First-principles data

Task: estimate the DFT-PBEsol result for ZnSiP2 (Pna21) (+1.5% uniaxial strain along [100]).
Answer: median optical transition energy 4.266 eV, energy difference ΔE with respect to the unstrained lattice 1.845 meV/atom and σ (uniaxial, tension positive) 2.175 GPa

Q: What does PET-OMat-S (machine-learned potential) give for AgCuAu$_2$Sn$_2$ (Immm) (+2% uniaxial deformation along [100])?
A: The energy difference ΔE with respect to the unstrained lattice is 1.101 meV/atom and the σ (uniaxial, tension positive) is 0.802 GPa.

Q: What does DFT-PBEsol give for Mn$_3$Sn (Fm-3m) (-1.5% uniaxial deformation along [001]) (remark: not the ground state)?
A: The M$_{orb}$ for the most magnetic atomic species is 0.010 μB, the energy difference ΔE with respect to the unstrained lattice is -0.594 meV/atom and the σ (uniaxial, tension positive) is 1.124 GPa.

Q: What does DFT-PBEsol give for CoRh (Pnma)?
A: The computed electronic band gap is 0.00 eV.

Q: What does SevenNet-0 (machine-learned potential) give for ScPtCo$_2$ (P4/mmm) (remark: doubtful: it relaxed to a cell whose proportions differ from the given one's by over 8%)?
A: The minimum optical phonon frequency ω$_{min}$ at the Γ point (imaginary modes negative) is 63.22 cm⁻¹.

Q: What does DFT-PBEsol give for LaYSn$_2$Sb$_2$O$_{12}$ (P31m) (biaxial ε$_∥$ = +0.75%, (0001) plane)?
A: The electron effective mass is 0.49 mₑ.

Q: What does MS-B86bl give for SrRhO3 (P63/mmc) (remark: doubtful: it includes the strain energy of another functional's geometry)?
A: The formation energy per atom is -1.53 eV per atom.

Task: estimate the DD-r²SCANH result for C$_2$N$_2$Se$_3$ (Pnma) (P = 1 GPa).
Answer: computed minimum direct energy gap 3.735 eV

Task: estimate the DFT-PBEsol result for Pt$_3$Fe$_2$Co (Pm) (lattice parameters set to Mn$_3$Fe$_2$Co values).
Answer: density of states N(E) averaged over approximately E$_F$ ± 0.2 eV 1.339 states/eV per atom, spin polarization near E$_F$ 30.72 % and maximum site-projected spin moment 1.529 μB

Q: What does DFT (LDA) give for Ti$_2$ZrSe$_5$Te (P3m1) (remark: doubtful: it includes the strain energy of another functional's geometry)?
A: The formation energy per atom is -1.16 eV per atom.

Q: What does DFT-r2SCAN give for ZnPb$_4$Te$_2$Se$_3$ (Cm)?
A: The electron effective mass is 0.27 mₑ.

Q: What does SevenNet-l3i5 (machine-learned potential) give for ZnSnO3 (R32)?
A: The G$_{Hill}$ is 48.49 GPa, the Hill-averaged Young's modulus is 131.4 GPa, the elastic constant C$_{11}$ is 241.3 GPa, the elastic constant C$_{12}$ is 136.3 GPa, the elastic constant C$_{13}$ is 95.25 GPa and the elastic constant C$_{33}$ is 227.9 GPa.